First-principles data

## Ca3CdO4 (Pmmm), -1% biaxial strain in the (001) plane
r²SCAN results
static permittivity: 14